We ran r²SCAN on L21 Co2ZrGa(110) (4.2 Å thin film) (remark: doubtful: it includes the strain energy of another functional's geometry) and found that its surface formation energy is 1.9 J/m2.

We ran LDA on ordered W0.5Mo0.5N (P3m1) and found that its density of states N(E) averaged over approximately E_F ± 0.4 eV is 0.369 states/eV per atom.

In experiments on Ni (Fm-3m), the mean surface energy is 2.385 J/m² (high temperature, printed temperature unit doubtful). When the (110) surface of Ni (Fm-3m) (3.7 Å film) is calculated with LDA (remark: doubtful: it includes the strain energy of another functional's geometry), the surface formation energy is 3.4 J/m2.

When the neutral point defect V_Te in rock-salt PbTe (Fm-3m) (tellurium-rich, 32 atoms/cell) is calculated with r²SCAN (remark: doubtful), the defect formation enthalpy ΔH_f is 2.3 eV.

We ran r²SCAN on W5Mo2 (Fmmm) and found that its a-axis length is 3.161 Å, its b is 4.479 Å, its c lattice constant is 31.32 Å, its mass density is 16.65 g/cm³, its average nearest-neighbor distance is 2.736 Å and its shortest interatomic distance is 2.730 Å.

We ran PBE on the (100) surface of LuTiO3Cl (C2/m) (9.5 Å film) and found that its average nearest-neighbor distance is 2.043 Å, its height difference between the highest and lowest nuclei in the film is 8.655 Å and its shortest interatomic distance is 1.823 Å.

When NaBiTi2O6 (R3) is calculated with PBEsol, the harmonic average of the effective mass of holes over crystal directions is 2.142 mₑ.

We ran PBE on the point defect Au_Pd in ZrTi2PdSi4 (Pm) (substituted fraction x = 1/4) and found that its a-axis length is 5.129 Å, its b is 3.735 Å, its c lattice constant is 6.643 Å and its relative change in mean atomic volume is 0.877 %.

When the point defect In_Al in alpha-CaAlF5 (C2/c) (substituted fraction x = 1/4) is calculated with PBEsol (remark: doubtful: it includes the strain energy of another functional's geometry), the substitutional energy is 4.7 eV.

We ran PBEsol on the (110) surface of RuNiAl2 (P4/mmm) (4.2 Å film) and found that its average nearest-neighbor distance is 2.468 Å, its height difference between the highest and lowest nuclei in the film is 2.133 Å and its shortest interatomic distance is 2.445 Å.

We ran SCAN on the neutral point defect V_C (next to 4 Hf and 2 Ta) in HfTaC2 (P4/mmm) (32-site supercell) and found that its density of states N(E) averaged over approximately E_F ± 0.4 eV is 0.256 states/eV per atom.

We ran PBEsol on the (10-10) surface of TaN (P-62m) (12.0 Å film) and found that its average nearest-neighbor distance is 2.072 Å, its height difference between the highest and lowest nuclei in the film is 10.11 Å and its shortest interatomic distance is 2.034 Å.